Computed values

| Compound | Symmetry | Case | Functional | Remark | Result |
|---|---|---|---|---|---|
| Ni5Ge (010) surface | Cmmm | slab thickness = 10.4 Å | r2SCAN meta-GGA | doubtful: it includes the strain energy of another functional's geometry | specific surface energy 2.6 J m-2 |
| InB3N4 | P3m1 | - | HSE06 hybrid DFT | - | calculated energy of the lowest unoccupied state relative to the highest occupied state 0.949 eV |
| Sc3BiS6 (010) surface | P21/m | slab thickness = 5.6 Å | r²SCAN+rVV10 | - | VBM depth below vacuum 6.5 eV |
| TiNbCAs | P63mc | neutral Nb vacancy, calculated in a cell of 32 atoms | MS2 | - | near-Fermi-level density of states (DOS, window half-width ≈ 0.4 eV) 0.411 states/eV per atom |
| TaNbW2S8 | P-6m2 | - | PBEsol+DMFT | - | long-time d-shell moment in the paramagnet (maximum over sites) 0.216 Bohr magnetons; maximum equal-time d-shell moment 1.690 Bohr magnetons |
| CuHgF5 | P-1 | Cd substituting for Hg, 1 in 4 | GGA-PBEsol | - | maximum local spin moment 0.904 Bohr magnetons |
| CdHgS2 | - | (100) film, about 10 Å thick ({110} on the underlying cubic axes), with Te for the outermost S | r2SCAN meta-GGA | - | VBM depth below vacuum 4.9 eV |
| Ca3Pd2In3Ge (10-10) surface | P-62m | slab thickness = 6.6 Å | GGA-PBEsol | - | work function 3.0 eV |